Calculated properties

RuP₄ (ruthenium tetraphosphide) (space group C222₁)
functional: HSE12s+SOC
calculated bandgap energy: 1.59 eV
experiment: RuP4 (r, CdP4 type, P21/c): band gap 0.38 eV (powder, 300 to 500 K, thermal gap, twice the resistivity activation energy, resistivity vs temperature)

orthorhombic-I ZrO2 (space group Pbca)
functional: TPSSh
calculated bandgap energy: 4.79 eV
experiment: ZrO2 (phase not stated): band gap 5.8 eV